Simulation summary

compound & space group & case & functional & avg. 1NN radial relaxation around the defect (+ outward, − inward) [Å] & largest displacement of a host atom [Å] \\
\hline
Zn4SSe3 & Cm & neutral Zn vacancy (site 2 of 4), 32-atom cell & r2SCAN & -0.099 & 0.141 \\